Simulation summary

clean anatase-TiO2(101) slab, surface Ti atom (bonded to 5 O, and to F of the adsorbate; 0.7 Å below the adsorbate-free surface's top heavy atom) beside intact adsorbed XeF2, adsorbate coverage of 0.86 per nm² / HSE06 ΔSCF on r2SCAN+rVV10 geometries (remark: its lab check passed, but had no case like this; its calibration, in a metal, may not carry over; at best metastable, as a reacted form is lower; less sure for a transition metal in a compound) / EB(Ti 2p3/2) (adsorbate-free surface E_vac = 0, calibrated to one experimental line): 463.73 eV
α-Al2O3(0001) bearing 15.3 bridging OH per nm² (hydroxylated), reaction O-H* + O-Al(acac)2* → (O)2Al(acac)* + Hacac (later ligand exchange; following O-H* + Al(acac)3 → O-Al(acac)2* + Hacac; the grafted Al is bonded to one O and two OH of the surface), lateral cell size 1.37 nm² / r2SCAN+rVV10 (remark: charges from the smooth valence density) / Bader atomic charge on the reacting H centre at the saddle point: 0.69 e / Bader atomic charge on the reacting Al centre at the saddle point: 2.53 e
MoC (P-6m2, no. 187), interstitial titanium atom / DFT-r2SCAN (remark: not checked against measurements; it pushes an atom of Mo off its site) / E_sol(Ti) vs. bulk Ti: 7.18 eV
cubic SrTiO3 (Pm-3m) with Mo/(Mo+Ti) = 12.5% (2.1×10²¹ cm⁻³), periodic array of neutral dopants, at the undoped r2SCAN lattice, site symmetry m-3m / DFT-r2SCAN (remark: not checked against measurements) / mean NN distance dNN of Mo: 1.968 Å / Mo off-center displacement: 0.00 Å / magnetic moment per dopant atom: 2 μ_B / average first-shell distance around the replaced atom in the undoped lattice: 1.953 Å
LaCl3·THF(g) → LaCl3(g) + THF(g), thf: tetrahydrofuran / ωB97M-V//ωB97X-D3(BJ) (remark: not checked against measurements) / energy required to break the bond at T = 0 K: 1.38 eV
Ga-Zn-O in the amorphous phase (Ga:Zn at. ratio 2:1), O atom (bonded to 2 Ga and 2 Zn; 2.84 Å from the defect) at interstitial H (charge -1; as a hydroxyl; nearest metals Zn at 2.3 Å, Ga at 2.4 Å, Ga at 2.5 Å, Ga at 2.7 Å and Ga at 2.8 Å) / LAK on r2SCAN geometries (remark: such values missed their lab check; a learned potential made the glass; metals trap two of the electrons; includes a lasting rearrangement of the glass) / C_Q(¹⁷O): 2.32 MHz
Si2CN4 (Aea2, no. 41), interstitial palladium atom / r2SCAN with HSE06 band edges (remark: a lower state may be missing) / max. stable charge state q: 2 e / lowest thermodynamically stable charge state: -2 e
interstitial H near the interface of non-crystalline SiO2 on β-Ga2O3(010), 2.1 Å into the β-Ga2O3 from interface 2, bonded to 1 O at charge +1, bonded to 1 O at charge -1 / TASK (remark: one site in one model; the H stays a proton, with its electrons on the stack's own atoms; the same calculation in HSE06 missed its lab check) / (+1/-1) charge transition level above the VBM of β-Ga2O3: 3.84 eV
beta-Ga2O3 (C2/m, no. 12), substitutional gold on the gallium site, charge +1, spin 1/2, on the Ga site with 6 O at a mean 2.00 Å, about C1 symmetry, nucleus: Ga with 6 O at 1.91 to 2.15 Å, 3.13 Å from the atom with the most spin / DD-PBE0 on HSE06 geometries / ⁶⁹Ga quadrupolar coupling constant CQ: 9.25 MHz / ∫(ρ↑ − ρ↓) dV over the atom's Voronoi cell: -0.001 electrons
amorphous In-Ga oxide (In:Ga = 3:1), Ga atom (bonded to 4 O; 4.00 Å from the defect) at an O vacancy (charge +2; the missing O was bonded to 2 In and 1 Ga; nearest metals In at 2.3 Å, Ga at 2.3 Å, In at 2.4 Å, Ga at 3.2 Å and In at 3.4 Å) / DFT-r2SCAN (remark: not checked against measurements; a learned potential made the glass; includes a lasting rearrangement of the glass; without the cell's charged background, about 0.2 eV higher per unit of positive charge; with the core hole its sign may differ) / Ga 1s binding energy shift without final-state effects, relative to the Ga average in the defect-free film: 0.29 eV / initial-state Ga 1s core-level binding energy shift relative to the same atom in the defect-free structure: 0.42 eV
NH2 adsorbed on Ru(0001) precovered with 3.1 Me-amd per nm², 1.59 nm² cell, Me-amd: N,N'-dimethylacetamidinate / r2SCAN+rVV10//rev-vdW-DF2 (remark: the same calculation in rev-vdW-DF2 missed its lab check on clean surfaces) / formation energy referenced to gas-phase NH3 and H2: -0.50 eV
V_N carrying 2 extra F atoms near the SiO2 interface with the polar faces of GaN, depth 1.3 Å in the GaN, Ga-polar (0001) face against SiO2, interface 1 / HISS (remark: one site in one model; the defect moves or rebonds away from this site; not checked against measurements) / energy released on binding 2 free F atoms at constant charge +1: 9.25 eV